Formula & Space group & Theory & Asymmetry η of the gradient at Sc & Quadrupole coupling of ⁴⁵Sc [MHz] \\
\hline
SnCuSc & P6$_3$mc, hexagonal & r2SCAN+rVV10 & 0.00 & 4.86 \\